[PBE] tetragonal W2CoNi (space group P4/mmm, tetragonal), at the lattice parameters of Fe2CoNi (remark: doubtful): mean Fermi velocity = 2.769 10⁵ m/s
[r2SCAN] cubic NiH (space group Fm-3m, cubic): mean Fermi velocity = 4.462 10⁵ m/s, shear modulus (Hill average) = 73.50 GPa, Young's modulus (Hill average) = 198.4 GPa, elastic constant C11 = 301.6 GPa, elastic constant C12 = 179.0 GPa, elastic constant C44 = 83.00 GPa
[r2SCAN+rVV10] Se (space group Pmma) (remark: doubtful): mean Fermi velocity = 10.23 10⁵ m/s
[WC] L12 Pt3Ag (space group Pm-3m, cubic), (110) biaxial strain, ε_∥ = +1.5%, ε_⊥ = 0 (remark: doubtful): mean Fermi velocity = 3.888 10⁵ m/s
[PBEsol] trigonal InAlNSb (space group P3m1, trigonal) (remark: doubtful): mean Fermi velocity = 4.357 10⁵ m/s
[AM05] trigonal AgPd (space group P3m1, trigonal), under biaxial strain of -2.4% in the (11-20) plane: mean Fermi velocity = 4.308 10⁵ m/s, energy relative to the unstrained cell = 11.47 meV/atom, mean in-plane stress, positive in tension = -4.746 GPa
[LAK] Ag2InSn (space group P4/mmm), +3% biaxial strain in the (001) plane (remark: doubtful): mean Fermi velocity = 11.14 10⁵ m/s
[PBE] Cu3Au-type Pt3Pb (remark: doubtful): mean Fermi velocity = 3.050 10⁵ m/s
[revPBE+D3(BJ)] cubic Li2Pb (space group Fm-3m, cubic): mean Fermi velocity = 7.033 10⁵ m/s
[PBE] trigonal AuCuSnBi (space group P3m1, trigonal) (remark: doubtful): mean Fermi velocity = 7.936 10⁵ m/s
[LDA] B2 TiCu (space group Pm-3m): mean Fermi velocity = 2.052 10⁵ m/s, largest spin moment on one atom = 0.243 μB
[PBEsol] hexagonal LiGa2 (space group P6/mmm, hexagonal) (remark: doubtful): mean Fermi velocity = 9.068 10⁵ m/s
[WC] hexagonal Hg (space group P6/mmm, hexagonal), uniaxial strain ∥ [0001]: -1.6%: mean Fermi velocity = 10.75 10⁵ m/s
[r2SCAN] Mo2RhPt (space group Pmm2), +1.6% biaxial strain in the (100) plane, other dimensions held (remark: doubtful): mean Fermi velocity = 4.163 10⁵ m/s
[PBEsol] Cd (space group R-3m) (remark: doubtful): mean Fermi velocity = 14.16 10⁵ m/s
[PBEsol+D3(BJ)] NaSb (space group P63/mmc), started as NiAs type (remark: doubtful): mean Fermi velocity = 3.347 10⁵ m/s